Relaxed structures from a DFT study of the aqueous equilibrium [Cr(C2H7O7P2)(H2O)5]²⁺ ⇌ [Cr(C2H6O7P2)(H2O)4]⁺ + H2O + H⁺; ligand, in any protonation state: 1-hydroxyethane-1,1-diphosphonate

They can include metastable forms and fragments. Learned potentials proposed many of the starting structures.

A dissolved species (2 C, 1 Cr, 17 H, 12 O and 2 P atoms, charge +2, quartet), relaxed in B3LYP-D4 in a continuum of water:
34
pbc="F F F"
Cr -1.051 -1.795 0.23
O 1.16 2.953 -2.605
P 0.203 2.15 -1.637
O -0.71 3.308 -1.092
O -0.486 1.026 -2.321
C 1.184 1.594 -0.173
C 2.156 2.688 0.28
O 1.895 0.423 -0.591
P -0.019 1.202 1.188
O -0.875 0.022 0.755
O -0.778 2.454 1.479
O 0.839 0.644 2.406
H 2.71 2.341 1.166
H 1.623 3.611 0.54
H 2.872 2.904 -0.524
O -0.527 -2.376 2.089
O -1.643 -1.168 -1.555
O -1.283 -3.739 -0.277
O -2.987 -1.835 0.832
O 0.815 -1.955 -0.439
H -3.14 -1.685 1.781
H -1.202 -0.309 -1.855
H 1.404 -2.523 0.086
H -2.193 -4.067 -0.385
H 0.036 -1.746 2.574
H 2.76 0.397 -0.148
H 1.344 1.305 2.912
H -3.592 -1.237 0.358
H 1.273 -1.066 -0.535
H -0.121 -3.256 2.188
H 1.605 2.416 -3.286
H -0.77 -4.076 -1.033
H -1.563 -1.806 -2.284
H -0.938 3.202 -0.125

A dissolved species (2 C, 1 Cr, 15 H, 11 O and 2 P atoms, charge +2, quartet), relaxed in B3LYP-D4 in a continuum of water:
31
pbc="F F F"
Cr -1.381 -1.035 -0.289
O 0.023 -0.493 -1.492
P 1.447 0.022 -1.246
O 2.468 -0.974 -0.822
O 1.927 0.777 -2.55
C 1.303 1.274 0.118
C 2.594 2.068 0.31
O 0.192 2.121 -0.179
P 0.89 0.246 1.591
O -0.402 -0.487 1.315
O 0.817 1.096 2.9
O 2.109 -0.687 1.883
H 3.441 1.404 0.525
H 2.808 2.637 -0.605
H 2.475 2.77 1.149
O -2.544 -1.633 -1.828
O -0.616 -2.899 -0.223
O -2.167 0.801 -0.479
O -2.868 -1.645 0.936
H -2.862 1.033 0.161
H -2.773 -0.95 -2.484
H -0.805 -3.421 0.577
H -3.768 -1.695 0.569
H 0.229 2.92 0.375
H -2.936 -1.216 1.806
H -2.23 -2.406 -2.33
H 0.342 -2.971 -0.384
H 2.477 -1.06 1.037
H 1.258 1.321 -3.005
H -1.445 1.477 -0.381
H -0.002 1.605 3.048

A dissolved species (2 C, 1 Cr, 17 H, 12 O and 2 P atoms, charge +2, quartet), relaxed in B3LYP-D4 in a continuum of water:
34
pbc="F F F"
Cr -1.068 -1.754 0.241
O 1.169 3.022 -2.572
P 0.212 2.217 -1.606
O -0.674 3.38 -1.028
O -0.506 1.118 -2.302
C 1.202 1.615 -0.166
C 2.203 2.679 0.291
O 1.881 0.435 -0.614
P 0.012 1.223 1.206
O -0.868 0.061 0.774
O -0.724 2.484 1.52
O 0.877 0.643 2.408
H 1.693 3.609 0.575
H 2.911 2.896 -0.52
H 2.763 2.306 1.162
O -0.645 -2.346 2.122
O -1.567 -1.128 -1.571
O -1.309 -3.694 -0.274
O -3.029 -1.688 0.762
O 0.824 -1.942 -0.334
H -3.676 -1.76 0.038
H -1.433 -1.758 -2.3
H 1.393 -2.455 0.266
H -2.215 -4.007 -0.448
H -0.274 -3.238 2.241
H 2.776 0.416 -0.234
H 1.399 1.293 2.911
H -3.323 -2.298 1.462
H 1.274 -1.055 -0.478
H -0.084 -1.734 2.632
H 1.596 2.493 -3.27
H -0.748 -4.043 -0.988
H -1.151 -0.248 -1.849
H -0.892 3.258 -0.06

A dissolved species with 12 outer waters (2 C, 1 Cr, 39 H, 23 O and 2 P atoms, charge +2, quartet), relaxed in B3LYP-D4 in a continuum of water:
67
pbc="F F F"
Cr -0.267 -1.021 0.172
O 0.695 -0.264 -1.34
P 1.969 0.561 -1.513
O 3.244 -0.238 -1.552
O 1.801 1.459 -2.787
C 2.067 1.692 -0.04
C 3.231 2.679 -0.148
O 0.824 2.364 0.164
P 2.26 0.563 1.396
O 1.027 -0.306 1.49
O 2.528 1.33 2.703
O 3.585 -0.239 1.125
H 4.19 2.156 -0.261
H 3.082 3.327 -1.023
H 3.271 3.307 0.754
O -1.566 -1.794 -1.163
O 0.75 -2.73 0.149
O -1.293 0.732 0.241
O -1.351 -1.761 1.68
H -1.983 0.86 0.955
H -2.065 -1.073 -1.621
H 0.171 -3.542 0.085
H -2.321 -1.823 1.476
H 0.684 3.053 -0.545
H -1.291 -1.209 2.521
H -1.062 -2.262 -1.896
H 1.441 -2.813 -0.579
H 3.694 -0.439 0.15
H 0.866 1.479 -3.195
H -0.629 1.473 0.28
H 1.718 1.485 3.368
O -3.259 0.878 2.01
H -3.736 0.063 1.731
H -3.895 1.607 1.948
O 0.108 -1.043 -5.082
H -0.454 -1.196 -5.856
H -0.157 -0.158 -4.74
O 2.42 -2.923 -1.878
H 1.647 -2.9 -2.485
H 2.788 -2.012 -1.885
O 1.591 1.203 6.745
H 2.332 1.785 6.977
H 0.953 1.319 7.467
O -4.006 -1.639 1.158
H -4.234 -1.747 0.22
H -4.624 -2.21 1.642
O -2.492 0.553 -2.213
H -2.218 0.88 -1.327
H -3.411 0.835 -2.338
O -0.111 -2.876 -3.112
H -0.422 -3.711 -3.493
H -0.077 -2.229 -3.868
O -0.828 -4.854 -0.111
H -1.693 -4.526 -0.406
H -1.011 -5.315 0.723
O 0.638 1.648 4.293
H 0.969 1.533 5.229
H 0.27 2.545 4.242
O -1.444 -0.21 3.813
H -2.135 0.342 3.39
H -0.689 0.4 3.959
O -0.532 1.379 -3.892
H -1.294 1.154 -3.297
H -0.804 2.15 -4.414
O 0.371 4.189 -1.735
H 0.743 3.811 -2.548
H -0.579 4.27 -1.916

A dissolved species with 12 outer waters (2 C, 1 Cr, 41 H, 24 O and 2 P atoms, charge +2, quartet), relaxed in B3LYP-D4 in a continuum of water:
70
pbc="F F F"
Cr -0.746 -1.453 0.203
O 1.825 2.435 -3.219
P 0.692 1.95 -2.255
O -0.328 3.122 -2.287
O 0.139 0.616 -2.645
C 1.458 1.91 -0.566
C 2.238 3.195 -0.284
O 2.339 0.772 -0.624
P 0.217 1.604 0.776
O -0.671 0.457 0.319
O -0.55 2.86 1.086
O 1.048 1.055 1.996
H 2.678 3.15 0.723
H 1.581 4.072 -0.337
H 3.048 3.309 -1.017
O -0.102 -1.613 2.091
O -1.432 -1.2 -1.68
O -0.819 -3.453 -0.025
O -2.652 -1.359 0.882
O 1.1 -1.6 -0.526
H -2.71 -0.946 1.809
H -0.89 -0.449 -2.075
H 1.686 -2.356 -0.253
H -1.704 -3.854 0.222
H 0.386 -0.809 2.361
H 2.994 0.837 0.092
H 1.484 1.736 2.64
H -3.183 -0.76 0.295
H 1.639 -0.769 -0.573
H 0.483 -2.411 2.314
H 2.497 1.71 -3.499
H -0.619 -3.705 -0.957
H -1.224 -1.996 -2.233
H -1.245 2.996 -1.799
O -2.828 -0.255 3.231
H -2.711 0.727 3.136
H -2.079 -0.549 3.772
O -0.321 -3.398 -2.766
H 0.42 -2.869 -3.146
H -0.654 -3.954 -3.487
O 2.614 -3.704 0.153
H 2.438 -4.463 -0.427
H 3.576 -3.578 0.126
O 2.115 2.76 3.558
H 1.925 2.565 4.489
H 1.602 3.585 3.345
O -3.652 0.373 -0.991
H -4.559 0.335 -1.334
H -3.11 -0.151 -1.613
O 3.451 0.569 -3.936
H 2.915 -0.256 -3.874
H 4.169 0.458 -3.292
O 0.613 4.807 2.629
H 0.126 4.181 2.041
H -0.054 5.153 3.241
O -3.217 -4.114 0.847
H -3.363 -3.148 0.926
H -3.873 -4.422 0.202
O 1.434 -3.633 2.643
H 0.929 -4.441 2.824
H 1.894 -3.795 1.787
O -2.591 2.434 2.912
H -2.354 2.887 3.735
H -1.854 2.632 2.288
O 1.502 -1.479 -3.785
H 1.263 -1.497 -4.724
H 0.976 -0.734 -3.405
O -2.472 2.922 -0.967
H -2.026 2.965 -0.094
H -2.9 2.034 -0.995
